First-principles data

HSE06 predicts that Rb₂SiS₃ (C2/m) has a calculated minimum direct band gap of 4.00 eV. r2SCAN gives Co₃Sc₂Si₅ (Ibam) a theoretical density of 4.98 g cm⁻³, a formation energy with respect to competing phases of 14 meV/atom and a total DOS at the Fermi energy of 0.49 per eV per atom. isotropic Eliashberg theory in r2SCAN gives Y₈P₃S₄ (C2/m) a superconducting transition temperature from isotropic Eliashberg theory of 0.0 K. r2SCAN+U predicts that Ca₆YMnB₆O₁₈ (P-1) has a theoretical density of 3.33 g cm⁻³ and a formation energy with respect to competing phases of 37 meV/atom. r2SCAN gives a Nb₂ZrC₂(011) slab (Immm) an E_surf of 2.54 J m⁻². r2SCAN+D4 gives WTeSe (P-3m1) a ΔHf of -0.32 eV/atom. r2SCAN predicts that the (10-11) surface of hcp Ag (P63/mmc) has a work function of 4.24 eV. When Ag (phase not stated) is measured, the work function is 4.64 eV (one particular crystal face). HSE06, on the structure from r2SCAN+U, of the electrons alone, at long wavelengths predicts that Ta₂MnZn₂O₈ (C2/c) has a n_max − n_min of 0.063 and an index of refraction of 2.047. r2SCAN gives an In₆Cu₆Ca(010) slab (Immm) an E_surf of 0.88 J m⁻². Kwant, on bands from HSE06's form (at 50% exact exchange) with spin-orbit coupling gives ordered BiSbTe₁.₅Se₁.₅ (R3m) (plane: (1 0 1), donors: 5, acceptors: 5, bias: 0.3, share: 50) a reverse tunneling current at VR = 0.3 V of 7.06 log₁₀ of A/cm², an area-specific tunnel resistance at V = 0 of -7.4 log₁₀ of Ω cm² and a tunnel diode peak current density JP of 6.3 log₁₀ of A/cm². r2SCAN+U with independent particles and r2SCAN+U's gap, at long wavelengths gives quadruple perovskite Fe₄Cu₃NdO₁₂ a Δn(ω→0) in the IPA of 0.000 and a static refractive index in the independent-particle approximation of 3.28. HSE06 predicts that Ba₃CoC₃N₃ (P6₃/m) (temperature: 300) has a HSE06 κph(300 K) along the crystallographic c axis from the Peierls–Boltzmann equation of 3.41 W m⁻¹ K⁻¹.